Computed values

- YCl (R-3m), 2D sheet, 3-layer slab: PBEsol DOS within ~0.2 eV of EF 1.773 states/eV per atom
- NbWSi4 (C2/m): rSCAN DOS within ~0.2 eV of EF 0.249 states/eV per atom